Simulation summary

Compound	Space group	System	Functional	Result
rhombohedral BiSbTe$_{3}$	R3m	ε_[11$\bar{2}$0] = +1.5%, uniaxial	PET-MAD-S 1.6+D3(BJ) (machine-learned potential)	energy relative to the unstrained cell 0.922 meV/atom; uniaxial stress, positive in tension 0.575 GPa
orthorhombic NaLaZr$_{2}$O$_{6}$	Imm2	[010] axis strained by +2%, remaining dimensions unchanged	PBEsol	energy relative to the unstrained cell 4.058 meV/atom; uniaxial stress, positive in tension 5.147 GPa
monoclinic Cd$_{3}$ZnS$_{2}$Se$_{2}$	Pm	-1.2% equibiaxial strain in (001)	SevenNet-0 (machine-learned potential)	energy relative to the unstrained cell 1.900 meV/atom; mean in-plane stress, positive in tension -0.977 GPa
orthorhombic TaNbV$_{2}$O$_{10}$	Amm2	+3% biaxial strain parallel to (001), zero out-of-plane strain	PW91	energy relative to the unstrained cell 16.52 meV/atom; mean in-plane stress, positive in tension 5.267 GPa
hexagonal TaN (tantalum(III) nitride)	P6$_{3}$/mmc	-1.5% equibiaxial strain in (0001)	PET-OMat-S (machine-learned potential)	energy relative to the unstrained cell 10.74 meV/atom; mean in-plane stress, positive in tension -10.91 GPa
SnSiSSe3	-	sheet, +1.2% biaxial strain in its plane	MACE-MPA-0 (machine-learned potential)	energy relative to the unstrained cell 3.320 meV/atom; mean in-plane stress, positive in tension 1.123 N/m
orthorhombic InAuO	Cmme	-0.75% equibiaxial strain in (001)	PBE	energy relative to the unstrained cell 0.280 meV/atom; mean in-plane stress, positive in tension -0.266 GPa
rhombohedral HfZr$_{4}$CN$_{4}$	R$\bar{3}$m	+1% equibiaxial strain in (11$\bar{2}$0)	MACE-MPA-0 (machine-learned potential)	energy relative to the unstrained cell 3.721 meV/atom; mean in-plane stress, positive in tension 4.789 GPa
α-Ti	P63/mmc	+2.25% uniaxial strain along [0001]	PET-OMAD-S (machine-learned potential)	energy relative to the unstrained cell 3.613 meV/atom; uniaxial stress, positive in tension 2.952 GPa
monoclinic InGa$_{5}$N$_{6}$	Cm	+1% equibiaxial strain in (001)	PET-OMat-S (machine-learned potential)	energy relative to the unstrained cell 2.245 meV/atom; mean in-plane stress, positive in tension 2.892 GPa
thenardite (disodium sulfate)	-	[100] axis strained by +3%, remaining dimensions unchanged	LDA	energy relative to the unstrained cell 2.735 meV/atom; uniaxial stress, positive in tension 2.625 GPa
monoclinic ordered Mg$_{0.5}$Zn$_{0.5}$O	Cm	ε_[100] = +0.75%, uniaxial	rigid-ion Morse (force field)	energy relative to the unstrained cell 0.181 meV/atom; uniaxial stress, positive in tension 0.624 GPa